Task: estimate the MACE-MPA-0 (machine-learned potential) result for ZnCd2MgO4 [Amm2].
Answer: E_f -1.6 eV per atom

Q: What does PET-MAD-S 1.6 (machine-learned potential) give for In4AlAs2Sb3 [Cm]?
A: The K0 is 49 GPa.

Task: estimate the r2SCAN result for a neutral V_{Si} center in naquite (FeSi) (calculated in a cell of 32 atoms) (remark: doubtful: the moment doesn't fit the electron count, so bands are partly filled on this k-mesh).
Answer: net spin magnetic moment per cell 21.15 μ_B and largest local magnetic moment (spin contribution) 1.993 μ_B

Q: What does PBEsol give for a Mg_{Li} center (next to 1 Bi, 10 Li and 3 Sb) in Li6SbBi [R-3m] (-0.5% (0001) biaxial strain ({111} of the parent cubic lattice), 1 out of 24 replaced) (remark: doubtful)?
A: The substitutional energy is 1.2 eV.